First-principles data

| Compound | Case | Theory | Remark | Hf 4f7/2 binding energy (referenced to the vacuum level of the adsorbate-free surface, calibrated to one measured line) [eV] |
|---|---|---|---|---|
| hydroxylated monoclinic HfO2(-111), with 2.3 terminal OH and 2.3 bridging OH per nm² | surface Hf atom (bonded to 6 O, and to I of the adsorbate; 1.8 Å below the adsorbate-free surface's top heavy atom; one of 2 alike) beside reacted SiI4 (split into I3Si (on Hf and O) and I (on Hf)), coverage 0.76 per nm² | HSE06 ΔSCF on r2SCAN+rVV10 geometries | its lab check passed, but had no case like this; its calibration, in a metal, may not carry over; other products may be lower; less sure for a transition metal in a compound | 21.30 |